Calculated properties

compound  space group  system  functional  remark  result  measured
C54 titanium disilicide  #70  -  DFT (PBEsol)  -  density of states within about 0.2 eV of the Fermi energy 0.366 states/eV per atom  -
Heusler TiRu2Al  Fm-3m  -  r2SCAN meta-GGA  -  bulk resistivity at room temperature 24 μΩ-cm  -
orthorhombic La4RuAu  #65  -  mBEEF  -  density of states within about 0.2 eV of the Fermi energy 1.148 states/eV per atom  -
tetragonal yttrium orthoniobate  #88  ε_biax = +0.8% in the (001) plane  r2SCAN meta-GGA  -  theoretical E_gap 4.3 eV  unstrained YNbO4 (C2/c): band gap 4.1 eV
TiPtSi  F-43m  +1% biaxial strain in the (001) plane, other dimensions held  GW (G0W0 from r²SCAN)  -  theoretical E_gap 1.3 eV  -
Cd2AlIn3O8  R-3m  -  r2SCAN meta-GGA  -  volume per atom 13 A^3/atom  -
rhombohedral NiMoO3  #148  ε_biax = -1% in the (0001) plane  r2SCAN meta-GGA  -  volume per atom 10 A^3/atom  -
tetragonal TiCuAl  #129  lattice parameters set to VCuAl values  HISS  -  theoretical E_gap 0.0 eV  -
cubic Ba4Zr3PbO12  #229  -1.6% uniaxial deformation along [111]  SevenNet-l3i5 (machine-learned potential)  without LO-TO splitting  highest phonon wavenumber at q = 0 (without LO–TO splitting) 744 1/cm  -
tetragonal Cr3MnGa2  #99  -  DFT-LDA  -  E_form -0.1 eV per atom  -
rhombohedral Sr2PtAl  #160  -  MACE-MPA-0 (machine-learned potential)  without LO-TO splitting  highest phonon wavenumber at q = 0 (without LO–TO splitting) 272 1/cm  -
tetragonal SrCuGe2Si  #107  -  r2SCAN meta-GGA  -  volume per atom 19 A^3/atom  -